First-principles data

[DFT (PBE)] Cr2MnSi6 in Immm: elastic shear modulus = 158 GPa, elastic modulus = 372 GPa
[DFT (r2SCAN)] cubic lanthanum(III) hydride: elastic shear modulus = 33 GPa, elastic modulus = 87 GPa
[DFT (r2SCAN)] rhombohedral MoCrCN in R3m, #160: elastic shear modulus = 202.9 GPa, elastic modulus = 498 GPa
[DFT (r2SCAN)] rhombohedral La2AsTe in R-3m, #166, no spin: elastic shear modulus = 35 GPa, elastic modulus = 90 GPa
[DFT (r2SCAN)] Pa2InGe2 in P4/mbm: elastic shear modulus = 49 GPa, elastic modulus = 125 GPa
[DFT (r2SCAN)] orthorhombic ReCoOsB2 in Imm2, #44: elastic shear modulus = 143 GPa, elastic modulus = 381 GPa
[r²SCAN+rVV10] BiP6F3 in P-1: elastic shear modulus = 20 GPa, elastic modulus = 51 GPa
[DFT (r2SCAN)] Tc3Os in P63/mmc: elastic shear modulus = 185 GPa, elastic modulus = 471 GPa
[DFT (PBE)] tetragonal YNi8 in I4/mmm, #139: elastic shear modulus = 60 GPa, elastic modulus = 158 GPa
[DFT (r2SCAN)] double perovskite strontium aluminum tantalate in Fm-3m, #225: elastic shear modulus = 119 GPa, elastic modulus = 295 GPa
[DFT (r2SCAN)] Ra3BaSi2O4 in Pmn21: elastic shear modulus = 23 GPa, elastic modulus = 58 GPa
[DFT (r2SCAN)] hexagonal TbCuGe in P6_3mc, #186: elastic shear modulus = 51 GPa, elastic modulus = 129 GPa
[DFT (r2SCAN)] orthorhombic TaW2ReB4 in Pmm2, #25: elastic shear modulus = 177.6 GPa, elastic modulus = 455 GPa
[DFT (PBE)] rhombohedral Hf2Al4C5 in R-3m, #166: elastic shear modulus = 131.1 GPa, elastic modulus = 319 GPa
[DFT (PBEsol)] YFe2Ge2 in I4/mmm: elastic shear modulus = 66 GPa, elastic modulus = 171 GPa
[r²SCAN+rVV10] cubic RhBiPo in P2_13, #198: elastic shear modulus = 52 GPa, elastic modulus = 133 GPa